Calculated properties

Tl at the Σ5 (310)[001] symmetric tilt grain boundary in fcc Au, substituting for Au 1.3 Å from the boundary plane, one solute atom per 0.54 nm² by r²SCAN (remark: this method missed its lab check) => segregation energy from a substitutional site in bulk Au (negative if bound) -0.52 eV